bare W(110) surface, reaction MoOF4 → MoF4* + O*, in-plane cell area 1.13 nm² | r²SCAN+rVV10 | QTAIM charge of the reacting W atom at the transition state: 0.36 e | QTAIM charge of the reacting Mo atom at the transition state: 1.64 e | QTAIM charge of the reacting O atom at the transition state: -1.11 e